First-principles data

Q: What does PBEsol + Boltzmann transport give for hcp Ru(0001) with an ordered adlayer of one O atom per primitive surface cell (1×1 surface unit cell) (remark: the same calculation in r2SCAN missed its lab check; the layer's order was imposed; the layer has no moiré or disorder to scatter from)?
A: The fraction of drift momentum lost in surface scattering, 1 - p (0 if specular) is 0.030 and the one surface's contribution to (ρ − ρ$_0$)d in a thick film is 0.22 μΩ cm nm.

Q: What does PBEsol give for cubic rocksalt (B1) GaN with 4.17% indium substitution on the cation sublattice (fully relaxed, single Ga$_{46}$In$_2$N$_{48}$ SQS) (remark: not checked against measurements)?
A: The lattice parameter a is 4.241 Å.

Task: estimate the r²SCAN result for an In atom (with a share of the trapped electrons; neighbours O at 2.16, 2.19, 2.29 and 2.33 Å; nearest metal In at 2.81 Å; 3.61 Å from the defect) at interstitial H (charge -1; as a hydroxyl; nearest metals In at 2.5 Å, Zn at 2.7 Å, In at 2.7 Å, In at 2.8 Å and In at 3.1 Å) in amorphous indium gallium zinc oxide with an atomic ratio of In:Ga:Zn = 3:1:1 (remark: such values missed their lab check, which had only other elements; a learned potential made the glass; it may ionize in a larger cell; metals trap two of the electrons, and in HSE06 such forms are almost never as stable as charge +1; includes a lasting rearrangement of the glass).
Answer: nuclear quadrupole interaction constant C_Q(¹¹⁵In) -174 MHz and quadrupolar asymmetry parameter η$_Q$ 0.88

Q: What does transition-state theory on r2SCAN+rVV10 give for HfCl4 adsorbed on a full inhibitor layer of 3-hexyne (bound by hexyne → C6H9* + ½ H2; 3.4 per nm²), less one molecule per cell, on pristine Co(0001) (1.47 nm² periodic slab model) (remark: not checked against measurements; with estimated vibrations)?
A: The k$_B$ T² d ln k$_{des}$/dT for molecular desorption at 250 °C is 0.55 eV, the log10(ν$_{des}$ / s⁻¹) for desorption of the intact molecule at 250 °C is 16.5, the log10 of the molecular desorption rate constant in s⁻¹ at 150 °C is 9.9, the log10 of the molecular desorption rate constant in s⁻¹ at 250 °C is 11.2 and the log10 of the molecular desorption rate constant in s⁻¹ at 350 °C is 12.0.